Calculated properties

- Ba3Ca2Si2N6 (001) surface [No. 15], top layer Ba, then N, from the bulk band edges: hybrid DFT (HSE06) conduction band minimum below the vacuum level -0.28 eV
- rocksalt scandium nitride (100) surface [No. 225], top layer ScN, then ScN, from the bulk band edges: DFT (r2SCAN) conduction band minimum below the vacuum level 3.44 eV